| Crystal | Symmetry | Case | Method | Remark | Surface formation energy [J/m²] |
|---|---|---|---|---|---|
| AgBaP | P6₃/mmc | (112̄0) facet, film thickness 11.1 Å | LDA | doubtful: it includes the strain energy of another functional's geometry | 0.9 |
| CuSr₂O₂Br | R3̄m | (112̄0) facet, film thickness 8.0 Å | PET-OMat-S (machine-learned potential) | - | 0.6 |
| VTiO₄ | P2₁/m | (010) facet, film thickness 5.5 Å | r²SCAN | - | 0.3 |
| PdBaP | P6₃/mmc | (112̄0) facet, film thickness 8.3 Å | GGA-PBEsol | - | 0.9 |
| Zr2N2O | I4/mmm | (101) surface, 7.5 Å film | GGA-PBEsol | - | 1.0 |
| Ga2AlAs3 | Cc | (010) surface, 3.5 Å film | MACE-MPA-0 (machine-learned potential) | - | 0.5 |
| Sn₆CuAu₂Ni₃ | P3̄m1 | (101̄0) facet, film thickness 10.6 Å | GGA-PBEsol | - | 1.1 |
| MoNb₂ | I4/mmm | (001) facet, film thickness 14.6 Å | MACE-MPA-0 (machine-learned potential) | - | 2.1 |
| CaSr₃S₄ | P4/mmm | (110) facet, film thickness 14.7 Å | HSE | - | 0.4 |
| NiTi₂As | P2₁/m | (010) facet, film thickness 3.6 Å | SG4 | doubtful: it includes the strain energy of another functional's geometry | 2.1 |
| Sc4RhAu2Ag | R-3m | (11-20) surface, 7.1 Å film | GGA-PBEsol | - | 1.3 |
| Ga2STe2 | Imm2 | (100) surface, 12.3 Å film | r²SCAN | - | 0.3 |